Computed values

With hybrid DFT (HSE06), we obtain for AgMgTe₃Y in P2₁/m a calculated band gap of 1.08 eV.

With DFT (r2SCAN), we obtain for AlO₂₄P₆Ta₃ in R3 an electron density of states mass of 6.1 m_e, an effective density of conduction states at 300 K of 3.7e+20 per cm³, a distance to the next conduction band of 0.00 eV, a hole mass of 8.6 m_e, a hole density of states mass of 6.3 m_e and an effective density of valence states at 300 K of 4e+20 per cm³.